First-principles data

When rutile niobium dioxide is calculated with DFT-PBEsol, the density is 5.932 g/cm3, the average nearest-neighbor distance is 2.012 Å, the a-axis length is 4.922 Å, the lattice constant c is 2.886 Å and the mean Nb-site bond distance (CN = 6) is 2.043 Å. Experimentally, it has a density of 5.9 g/cm³ (rutile type) and a = 4.84 Å (rutile).
When InBiTe2 [R3m] is calculated with PET-MAD-S 1.6 (machine-learned potential) (remark: without LO-TO splitting), the highest-frequency Γ mode without LO–TO splitting is 118 cm⁻¹.
We ran N12-SX on Bi1 O1 Se1 [I4/mmm, No. 139] (pressure: 2 GPa) and found that its calculated bandgap is 1.22 eV.
We ran SCAN+rVV10 on LiCl [F-43m] and found that its calculated bandgap is 6.77 eV. Experiment gives LiCl (phase not stated) a band gap of 9.4 eV (minimum gap).